First-principles data

Compound  Symmetry  System  Functional  Remark  Result
orthorhombic Pt5Ag  Pmmn  -  r²SCAN  -  compression modulus 223 GPa
Ca2SnBr6  R-3m  -  an estimate of Ce³⁺'s light (r2SCAN+U ΔSCF and a learned potential's force constants)  -  predicted Stokes shift ΔS of the Ce³⁺ activator 0.08 eV; estimated FWHM of each of the two Ce³⁺ emission bands at 300 K 107 meV
ReIrGa5Si  C2/m  (111) surface  r²SCAN  -  specific surface energy 1.02 J/m2
RaMgCl4  I41/a  Cl vacancy  the study of a defect in DD-RSH-CAM (with r2SCAN+rVV10's lattice and size correction)  -  donor ionization energy of the anion vacancy relative to the conduction band edge from DD-RSH-CAM 1.85 eV; acceptor charge transition level (CTL) of the defect above EV in DD-RSH-CAM 6.80 eV; min(ET − EV, EC − ET) for the deepest defect level in DD-RSH-CAM 1.85 eV
cubic molybdenum(VI) oxide (MoO3)  I-43m  (211) face  r2SCAN+U  may be polar  specific surface energy 1.01 J/m2
Sn2SiO4  Cc  -  r2SCANh  -  mean atomic volume 16.4 Å³ per atom
hexagonal AuW2N3  P-6m2  -  r²SCAN  -  volumetric mass density 14.76 g/cm3; cohesive energy of the solid 5.96 eV per atom; DOS at the Fermi level 0.31 per eV per atom
Ag2Cd7S8  I-4m2  (101) surface  r2SCAN+rVV10  -  specific surface energy 0.60 J/m2
monoclinic LiPrO2(11-1)  P2_1/c  -  r²SCAN  4f levels left out  E_vac − E_VBM 4.23 eV
trigonal Mg2ZnTe3O12  P-31m  -  NEVPT2  -  Ni²⁺ ³A_2 → ³T_2 transition energy 0.91 eV; position of the ³A_2(³F) → ³T_1(³F) band of Ni²⁺ 1.63 eV; E(³T_1(P)) of Ni²⁺ 3.29 eV
NaSr2(SO4)(SeO4)(OH)  P3121  -  r²SCAN  -  magnetic moment per atom 0.00 Bohr magnetons per atom
tetragonal EuRu2P2  I4/mmm  He at an interstitial site (He_i)  r²SCAN  -  change in total magnetic moment of the cell on adding one He atom 0.14 Bohr magnetons